Computed values

With transition-state theory on rev-vdW-DF2//r2SCAN+rVV10, we obtain for the etch step (*N)2(*NH)Si(SH) + HF(g) + H2O(g) → (*N)2(*NH)SiF + H2O(g) + H2S(g) (HF replacing SH, with H2O as the proton's relay) on β-Si$_{3}$N$_{4}$(0001) with a mixed termination of 6.0 NH$_{2}$ nm⁻² and 6.0 NH nm⁻² (1.50 nm² supercell) (remark: r2SCAN+rVV10 missed its lab check on barriers; a barrierless path may exist; a higher saddle may lie on the way; a lower adsorbed state, with the proton already passed, may exist) a log10(k/s⁻¹) for barrier crossing from the adsorbed state at 25 °C of -14.6, a log10(k/s⁻¹) for barrier crossing from the adsorbed state at 250 °C of -3.0 and a log10(k/s⁻¹) for barrier crossing from the adsorbed state at 600 °C of 3.2. Calculations on the reaction O-H* + SiMe3Cl + H2O → O-SiMe3* + HCl + H2O (first ligand exchange) on hydroxylated α-cristobalite SiO$_{2}$(101) with 4.9 single silanols per nm² (surface cell area 1.63 nm²) with transition-state theory on r2SCAN+rVV10 (remark: this method missed its lab check on barriers) yield a log10(k/s⁻¹) from the adsorbed state at 100 °C of -4.5, a log10(k/s⁻¹) from the adsorbed state at 200 °C of -1.3, a log10(k/s⁻¹) from the adsorbed state at 300 °C of 0.8 and a log10(k/s⁻¹) from the adsorbed state at 400 °C of 2.3. With transition-state theory on HSE06-D3(BJ)//r2SCAN+rVV10, we obtain for the reaction SiCl4(g) + H* → SiCl3* + HCl(g) (exchange with a surface group; the two bonds swap partners) at a surface Si atom on H-covered Si(110) (1.25 nm² cell) (remark: not checked against measurements; another reaction may be faster) a log10(k/s⁻¹) from the adsorbed state at 800 °C of 0.4 and a log10(k/s⁻¹) from the adsorbed state at 1000 °C of 2.4. With transition-state theory on r2SCAN+rVV10, we obtain for the reaction Si2H6(g) → SiH3* + SiH3* (dissociative adsorption) at the two atoms of one dimer (bare Si and bare Si) on Si$_{0.5}$Ge$_{0.5}$(001)-(2×1):H, with the reaction site excluded from the H coverage (surface cell area 2.46 nm²) (remark: this method missed its lab check on barriers; one random arrangement of the alloy) a log10(k/s⁻¹) from the adsorbed state at 800 °C of 10.0 and a log10(k/s⁻¹) from the adsorbed state at 1000 °C of 10.3.